gas-phase dissociative electron attachment e⁻ + SH(NEtMe) → S(NEtMe) + H⁻ by PBE0-D3(BJ)//ωB97X-D3(BJ) (remark: not checked against measurements) -> thermochemical threshold at 0 K 2.20 eV
gas-phase ion-pair dissociation e⁻ + AsHF2 → AsHF⁺ + F⁻ + e⁻ by CCSD(T)//ωB97X-D3(BJ) (remark: not checked against measurements) -> thermochemical threshold at 0 K 10.51 eV
ionizing collision of an electron with a free VCl3(SH) molecule producing VCl2(SH) + Cl⁺ + 2e by ωB97M-V//ωB97X-D3(BJ) (remark: not checked against measurements) -> thermochemical threshold at 0 K 15.98 eV
gas-phase ion-pair formation e⁻ + BCl(OEt) → B(OEt)⁺ + Cl⁻ + e⁻ by PBE0-D3(BJ)//ωB97X-D3(BJ) (remark: not checked against measurements) -> thermochemical threshold at 0 K 8.50 eV
ionizing collision of an electron with a free NiCl2 molecule producing NiCl + Cl⁺ + 2e by r²SCAN-D4//ωB97X-D3(BJ) (remark: not checked against measurements) -> thermochemical threshold at 0 K 17.31 eV
the gas-phase dissociative ionization e⁻ + RhCl(OH) → RhCl⁺ + OH + 2 e⁻ by PBE0-D3(BJ)//ωB97X-D3(BJ) (remark: not checked against measurements) -> thermochemical threshold at 0 K 11.89 eV
the gas-phase dissociative electron attachment e⁻ + MeSH → CH2SH⁻ + H, parent molecule: methanethiol by B2GP-PLYP-D3(BJ)//ωB97X-D3(BJ) (remark: not checked against measurements) -> thermochemical threshold at 0 K 3.46 eV
ionizing collision of an electron with a free Ta(SiH3)F4 molecule producing Ta(SiH3)F3 + F⁺ + 2e by r²SCAN-D4//ωB97X-D3(BJ) (remark: not checked against measurements) -> thermochemical threshold at 0 K 23.62 eV
the gas-phase dissociative electron attachment e⁻ + WO → W + O⁻ by r²SCAN-D4//ωB97X-D3(BJ) (remark: not checked against measurements; includes a large, rough spin-orbit shift; a ground state's spin is unsure) -> thermochemical threshold at 0 K 5.44 eV
gas-phase dissociative ionization e⁻ + SnH3(NMe2) → SnH2(NMe2) + H⁺ + 2 e⁻ by B2GP-PLYP-D3(BJ)//ωB97X-D3(BJ) (remark: not checked against measurements) -> thermochemical threshold at 0 K 16.47 eV
the gas-phase dissociative electron attachment e⁻ + ZrCpF → ZrCp⁻ + F by PBE0-D3(BJ)//ωB97X-D3(BJ) (remark: not checked against measurements) -> thermochemical threshold at 0 K 6.09 eV
the gas-phase dissociative ionization e⁻ + Pt(C2H4)(CO)3 → Pt(C2H4)(CO)2⁺ + CO + 2 e⁻ by B2GP-PLYP-D3(BJ)//ωB97X-D3(BJ) (remark: not checked against measurements) -> thermochemical threshold at 0 K 8.84 eV